1. zinc-blende SiC, Zn replacing Si, 3C polytype, charge -1, spin 1/2, about C3v symmetry, nucleus: C with 3 Si at 1.86 Å and 1 Zn at 2.19 Å, with the most spin: PBEsol on HSE06 geometries A<sub>iso</sub>(¹³C) 35.1 MHz, anisotropic ¹³C HFC A<sub>aniso</sub> (A∥ = A<sub>iso</sub> + 2A_aniso) 35.5 MHz, net unpaired spin inside the atomic Voronoi polyhedron 0.378 electrons
2. diamond (C), pair made of a monovacancy and substitutional N, charge 0, spin 1/2, about Cs symmetry, nucleus: C with 4 C at 1.54 to 1.56 Å, 2.43 Å from the atom with the most spin, mean of 2 alike: DFT-HSE06 (remark: may be spin-contaminated) A<sub>iso</sub>(¹³C) 31.8 MHz, anisotropic ¹³C HFC A<sub>aniso</sub> (A∥ = A<sub>iso</sub> + 2A_aniso) 4.73 MHz, net unpaired spin inside the atomic Voronoi polyhedron 0.036 electrons, integrated s spin density inside the atomic PAW sphere 0.005 electrons, p contribution to the site's PAW-sphere spin magnetisation 0.023 electrons
3. wurtzite AlN (No. 186), pair made of O replacing N and C replacing N, charge -1, spin 1/2, about Cs symmetry, nucleus: C with 4 Al at 1.89 to 1.90 Å, part of the defect, 3.57 Å from the atom with the most spin: PBEsol on HSE06 geometries (remark: this charge is never the stable one; rough, as it's sensitive to the k-mesh) A<sub>iso</sub>(¹³C) 10.1 MHz, anisotropic ¹³C HFC A<sub>aniso</sub> (A∥ = A<sub>iso</sub> + 2A_aniso) 0.52 MHz
4. α-Al2O3 (R-3c), C on O's site next to C on O's site, charge 0, spin 1, about C1 symmetry, nucleus: C with 1 C at 1.43 Å and 3 Al at 1.94 to 2.06 Å, part of the defect and with the most spin: PBEsol on HSE06 geometries A<sub>iso</sub>(¹³C) 10.4 MHz, anisotropic ¹³C HFC A<sub>aniso</sub> (A∥ = A<sub>iso</sub> + 2A_aniso) -16.2 MHz, net unpaired spin inside the atomic Voronoi polyhedron 0.668 electrons
5. zinc-blende GaAs, pair made of an As vacancy and C replacing As, charge +1, spin 1/2, about Cs symmetry, nucleus: C with 4 Ga at 1.98 to 2.08 Å, part of the defect, 6.28 Å from the atom with the most spin: DD-PBE0 on HSE06 geometries (remark: this charge is never the stable one) A<sub>iso</sub>(¹³C) 1.89 MHz, anisotropic ¹³C HFC A<sub>aniso</sub> (A∥ = A<sub>iso</sub> + 2A_aniso) 0.30 MHz, net unpaired spin inside the atomic Voronoi polyhedron 0.002 electrons
6. c-BN, pair made of S replacing N and C replacing N, charge +1, spin 1/2, about Cs symmetry, nucleus: C with 4 B at 1.57 to 1.70 Å, part of the defect and with the most spin: DD-PBE0 on HSE06 geometries A<sub>iso</sub>(¹³C) 16.4 MHz, anisotropic ¹³C HFC A<sub>aniso</sub> (A∥ = A<sub>iso</sub> + 2A_aniso) 41.8 MHz, net unpaired spin inside the atomic Voronoi polyhedron 0.353 electrons